First-principles data

crystal, space group, case, functional, result
Mo7La7O30(11-20) slab, R-3, O termination above O and La, r2SCAN+U, moment within spheres of topmost atoms (Mo) 0.01 μB
melilite-type Be2LiNa2F7(110) slab, -, a half-occupied layer of Li termination above 2 F, r2SCAN meta-GGA, filled surface states above valence top 0.49 eV; empty surface states below conduction bottom 0.12 eV; tensile surface stress averaged over directions 0.3 N/m